Ca2CdF6 (P-62m); r²SCAN+rVV10; theoretical density 4.78 g/cm^3; atomization energy per atom 4.90 eV per atom
cubic NbCu₃Po₄ (#215); DFT (r2SCAN); theoretical density 8.20 g/cm^3; atomization energy per atom 3.46 eV per atom
tetragonal Fe₂Co₃ (#139); DFT (r2SCAN); theoretical density 8.48 g/cm^3; signed distance to the hull of all other phases (positive above) 0 meV/atom; atomization energy per atom 4.88 eV per atom; DOS at the Fermi level 0.42 per eV per atom
LaLu2O3N (Pnma); DFT (r2SCAN); theoretical density 9.28 g/cm^3; atomization energy per atom 6.91 eV per atom
orthorhombic Be₃TeSe₂ (#44); r²SCAN+rVV10; theoretical density 4.61 g/cm^3; signed distance to the hull of all other phases (positive above) 29 meV/atom; atomization energy per atom 4.01 eV per atom
orthorhombic GaO (#41); DFT (r2SCAN); theoretical density 4.90 g/cm^3; signed distance to the hull of all other phases (positive above) 8 meV/atom; atomization energy per atom 4.60 eV per atom
hexagonal KHf₂N₃ (#194); DFT (r2SCAN); theoretical density 8.75 g/cm^3; signed distance to the hull of all other phases (positive above) -135 meV/atom; atomization energy per atom 6.27 eV per atom
Ba5Ag2(TeO6)(PO4)2 (R-3m); DFT (r2SCAN); theoretical density 5.94 g/cm^3; signed distance to the hull of all other phases (positive above) 28 meV/atom; atomization energy per atom 5.15 eV per atom
Ta3Ru8Sn5 (R-3m); DFT (r2SCAN); theoretical density 12.42 g/cm^3; signed distance to the hull of all other phases (positive above) 34 meV/atom; atomization energy per atom 5.92 eV per atom; DOS at the Fermi level 0.41 per eV per atom
rhombohedral NiGaSb (#166); DFT (r2SCAN); theoretical density 7.75 g/cm^3; signed distance to the hull of all other phases (positive above) 117 meV/atom; atomization energy per atom 3.54 eV per atom; DOS at the Fermi level 0.39 per eV per atom
orthorhombic CuGeO₃ (#51); r²SCAN+U+rVV10; theoretical density 5.26 g/cm^3; signed distance to the hull of all other phases (positive above) 43 meV/atom; vs experimental value: density = 5.11 g/cm³
Ti4W6O25 (Cmcm); r²SCAN+U; theoretical density 4.70 g/cm^3; signed distance to the hull of all other phases (positive above) 63 meV/atom
orthorhombic KCuSc₂Se₄ (#63); r²SCAN+rVV10; theoretical density 4.66 g/cm^3; atomization energy per atom 4.62 eV per atom
MnRhGe (Pnma); DFT (r2SCAN); theoretical density 8.57 g/cm^3; signed distance to the hull of all other phases (positive above) 23 meV/atom; atomization energy per atom 4.69 eV per atom; DOS at the Fermi level 0.26 per eV per atom
zinc-blende RuC; DFT (r2SCAN); theoretical density 8.08 g/cm^3; signed distance to the hull of all other phases (positive above) 367 meV/atom; atomization energy per atom 6.58 eV per atom
orthorhombic Sr₂NiPdB₂N₂ (#49); DFT (r2SCAN); theoretical density 5.80 g/cm^3; signed distance to the hull of all other phases (positive above) 40 meV/atom; atomization energy per atom 5.18 eV per atom; DOS at the Fermi level 0.09 per eV per atom
tetragonal Ir₃Si (#140); DFT (r2SCAN); theoretical density 18.32 g/cm^3; signed distance to the hull of all other phases (positive above) 28 meV/atom; atomization energy per atom 6.88 eV per atom; DOS at the Fermi level 0.58 per eV per atom; vs experimental value: density = 18.511 g/cm³ (X-ray)
orthorhombic LuScMg₄Rh₄ (#38); DFT (r2SCAN); theoretical density 6.80 g/cm^3; signed distance to the hull of all other phases (positive above) 122 meV/atom; atomization energy per atom 4.26 eV per atom; DOS at the Fermi level 0.37 per eV per atom
orthorhombic LaCoSn₂ (#63); DFT (r2SCAN); theoretical density 7.57 g/cm^3; signed distance to the hull of all other phases (positive above) 25 meV/atom; atomization energy per atom 4.31 eV per atom; DOS at the Fermi level 0.23 per eV per atom
KY2(CN)(CN2)3 (P21/m); DFT (r2SCAN); theoretical density 2.91 g/cm^3; signed distance to the hull of all other phases (positive above) 83 meV/atom; atomization energy per atom 6.01 eV per atom
rhombohedral ScHfCuAl₃ (#166); DFT (r2SCAN); theoretical density 6.09 g/cm^3; signed distance to the hull of all other phases (positive above) 1 meV/atom; atomization energy per atom 4.69 eV per atom; DOS at the Fermi level 0.58 per eV per atom
tetragonal Sr₂TaMoO₆ (#87); r²SCAN+U; theoretical density 6.93 g/cm^3; signed distance to the hull of all other phases (positive above) -55 meV/atom
MnFeAs2 (C2/m); DFT (r2SCAN); theoretical density 6.69 g/cm^3; signed distance to the hull of all other phases (positive above) 46 meV/atom; atomization energy per atom 3.64 eV per atom; DOS at the Fermi level 0.62 per eV per atom
tetragonal NbV₂Si (#131); DFT (r2SCAN); theoretical density 6.53 g/cm^3; signed distance to the hull of all other phases (positive above) 146 meV/atom; atomization energy per atom 5.51 eV per atom; DOS at the Fermi level 1.04 per eV per atom
trigonal MoRe₂C (#156); DFT (r2SCAN); theoretical density 15.82 g/cm^3; signed distance to the hull of all other phases (positive above) 84 meV/atom; atomization energy per atom 7.09 eV per atom; DOS at the Fermi level 0.50 per eV per atom
monoclinic CaY₂HfSe₆ (#12); r²SCAN+rVV10; theoretical density 5.31 g/cm^3; signed distance to the hull of all other phases (positive above) 37 meV/atom; atomization energy per atom 5.37 eV per atom
tetragonal La₃Nb₂N₆ (#139), nonmagnetic calculation; DFT (r2SCAN); theoretical density 6.81 g/cm^3; atomization energy per atom 6.41 eV per atom; DOS at the Fermi level 0.168 per eV per atom
HfZnAs2 (P3m1); hybrid DFT (HSE06); theoretical density 7.51 g/cm^3
monoclinic Cs₂YBiS₄ (#13); r²SCAN+rVV10; theoretical density 4.89 g/cm^3; signed distance to the hull of all other phases (positive above) 0 meV/atom; atomization energy per atom 4.15 eV per atom
rhombohedral Dy₂O₃ (#167); DFT (r2SCAN); theoretical density 8.55 g/cm^3; signed distance to the hull of all other phases (positive above) 49 meV/atom; vs experimental value: Dy2O3 (Ia-3): density = 8300 kg/m³
NdHfGeTaO8 (C2); DFT (r2SCAN); theoretical density 8.32 g/cm^3; signed distance to the hull of all other phases (positive above) 53 meV/atom
monoclinic K₈Ba₇SnNb₈S₃₂ (#6); HSEsol; theoretical density 3.33 g/cm^3; signed distance to the hull of all other phases (positive above) 30 meV/atom